{"formula": "4H-SiC", "sg": "P63mc", "case": "started as P63mc (form 1)", "xc": "r²SCAN", "remark": "doubtful: it includes the strain energy of another functional's geometry", "ΔE relative to P3m1 [meV per atom]": 0.05}